Simulation summary

crystal  system  theory  remark  change in E_ads with respect to the pristine surface (positive = less strongly bound) [eV]
HI adsorbed on Rh(111) precovered with 2.5 Me-amd per nm²  1.57 nm² cell, Me-amd: N,N'-dimethylacetamidinate  optB88-vdW//rev-vdW-DF2  the same calculation in rev-vdW-DF2 missed its lab check on clean surfaces; an adsorbed state may be short-lived; the clean surface's cell may differ in width  0.00
H2O adsorbed on Ru(0001) precovered with 5.9 C2H5 per nm²  1.02 nm² cell  optB88-vdW//rev-vdW-DF2  the same calculation in rev-vdW-DF2 missed its lab check on clean surfaces; it binds differently on the clean surface  0.37
MoBr4 adsorbed on Mo(110) precovered with 10.7 H per nm²  1.12 nm² cell  RPBE//rev-vdW-DF2  the same calculation in rev-vdW-DF2 missed its lab check on clean surfaces; it may split as it lands; an adsorbed state may be short-lived  1.35